P on O's site in monoclinic HfO2 in P21/c (charge 0, spin 1/2, on the O site with 3 Hf at a mean 2.08 Å, about C1 symmetry, nucleus: O with 4 Hf at 2.16 to 2.24 Å, 2.76 Å from the atom with the most spin) was studied in HSE06 (remark: this charge is never the stable one), where its isotropic ¹⁷O hyperfine coupling a equals -40.6 MHz, its axial ¹⁷O hyperfine coupling b (A∥ = a + 2b) equals -10.4 MHz, its quadrupole coupling eQVzz/h of ¹⁷O equals -0.54 MHz, its field-gradient asymmetry η equals 0.54, its net spin on the atom (in its Voronoi cell) equals 0.076 electrons and its net s spin on the atom (in its PAW sphere) equals 0.005 electrons.
Within DD-PBE0 on HSE06 geometries, an iron interstitial (Fe_i) in alpha-Al2O3 in R-3c (charge +3, spin 1/2, about Ci symmetry, nucleus: O with 1 Fe at 1.88 Å and 4 Al at 1.91 to 2.16 Å, 1.88 Å from the atom with the most spin, mean of 2 alike) is found to have an isotropic ¹⁷O hyperfine coupling a of 0.63 MHz, an axial ¹⁷O hyperfine coupling b (A∥ = a + 2b) of -4.84 MHz, a quadrupole coupling eQVzz/h of ¹⁷O of -2.88 MHz and a net spin on the atom (in its Voronoi cell) of 0.007 electrons.
Within DD-PBE0 on HSE06 geometries, the germanium–oxygen complex (Ge_Si–O_i) in alpha-quartz SiO2 in P3221 (charge +1, spin 1/2, about C1 symmetry, nucleus: O with 2 Si at 1.59 to 1.63 Å, 3.17 Å from the atom with the most spin) is found to have an isotropic ¹⁷O hyperfine coupling a of -6.36 MHz, an axial ¹⁷O hyperfine coupling b (A∥ = a + 2b) of -3.31 MHz, a quadrupole coupling eQVzz/h of ¹⁷O of -5.08 MHz and a net spin on the atom (in its Voronoi cell) of 0.015 electrons.
Within r2SCAN on HSE06 geometries, a copper-for-gallium substitution (CuGa) in β-Ga2O3 in C2/m (charge -1, spin 1/2, on the Ga site with 6 O at a mean 2.00 Å, about C1 symmetry, nucleus: O with 3 Ga at 1.83 to 2.01 Å and 1 Cu at 2.25 Å, 2.25 Å from the atom with the most spin) (remark: in a test radical the isotropic part was over 25% off the all-electron value) is found to have an isotropic ¹⁷O hyperfine coupling a of -5.80 MHz and an axial ¹⁷O hyperfine coupling b (A∥ = a + 2b) of -3.44 MHz.
A fluorine interstitial (F_i) in InGaZnO4 in P2/m (Ga and Zn ordered in rows, charge +2, spin 3/2, about Cs symmetry, nucleus: O with 2 Ga at 1.82 to 2.10 Å and 2 Zn at 2.14 to 2.17 Å, 2.32 Å from the atom with the most spin) was studied in HSE06, where its isotropic ¹⁷O hyperfine coupling a equals -11.7 MHz, its axial ¹⁷O hyperfine coupling b (A∥ = a + 2b) equals -17.8 MHz, its quadrupole coupling eQVzz/h of ¹⁷O equals -4.31 MHz, its field-gradient asymmetry η equals 0.89, its net spin on the atom (in its Voronoi cell) equals 0.323 electrons and its net s spin on the atom (in its PAW sphere) equals 0.007 electrons.
A lanthanum-for-hafnium substitution (LaHf) in ordered Hf0.5Zr0.5O2 in Pc (polar orthorhombic phase, Hf and Zr in alternate (001) planes, charge +2, spin 3/2, about C1 symmetry, nucleus: O with 1 O at 2.08 Å, 1 Hf at 2.11 Å, 1 Zr at 2.11 Å and 1 La at 2.32 Å, 5.2 Å from the atom with the most spin) was studied in HSE06 (remark: a lower, rearranged state exists; the defect's images may have set the spin's place), where its isotropic ¹⁷O hyperfine coupling a equals -19.9 MHz, its axial ¹⁷O hyperfine coupling b (A∥ = a + 2b) equals -28.7 MHz, its quadrupole coupling eQVzz/h of ¹⁷O equals -8.95 MHz, its field-gradient asymmetry η equals 0.36, its net spin on the atom (in its Voronoi cell) equals 0.527 electrons and its net s spin on the atom (in its PAW sphere) equals 0.011 electrons.